crystal, space group, functional, remark, mixing energy relative to Pb2SnS3 and Cd2SnS3 in the P21/m structure [meV per atom]
Cd3PbS6Sn2, Pm, r2SCAN0, doubtful: it includes the strain energy of another functional's geometry, 27.93